Calculated properties

compound  system  functional  remark  Ru-O distance at the transition state (a bond that the reaction forms) [Å]  Ru-C distance at the transition state (a bond that the reaction breaks) [Å]  lower bound on the transition state's imaginary frequency [cm-1]
pristine amorphous HfO2  reaction Ru(dmbd)(CO)3 → Ru(dmbd)(CO)2* + CO (Ru(dmbd)(CO)3 = tricarbonyl(2,3-dimethylbutadiene)ruthenium), 1.19 nm² of surface per supercell  r2SCAN+rVV10  one patch of a glass that a learned potential made  2.62  2.43  86